Calculated properties

crystal  case  theory  remark  fluorine binding energy at εF = ε_VBM(Ge), taking interstitial F at a depth of 8.8 Å in Ge as the reference (positive when binding is favourable) [eV]  binding energy EB (reference: F interstitial 8.8 Å into the Ge, EF = (EC + EV)/2 in Ge, positive means bound) [eV]  Eb (relative to F_i at 8.8 Å depth in Ge, EF = EC of Ge, positive if bound) [eV]
a Ge dangling bond (backed by two O and one Ge) with added F near the interface of GeO2 on Ge(001) (model 2)  1.2 Å into the amorphous GeO2 from interface 1  r²SCAN  one site in one model; the site was built around H, so may be tight; a lower structure may be missing; not checked against measurements  2.10  2.10  2.02